At the GW (G₀W₀@LDA) level, lead(II) sulfide (Fm-3m, No. 225) (lattice fixed to that of PbSe) shows a computed lowest direct band-gap energy E_dir of 1.237 eV. Measurements on unstrained PbS (rocksalt, Fm-3m) find a smallest direct gap of 0.41 eV (300 K).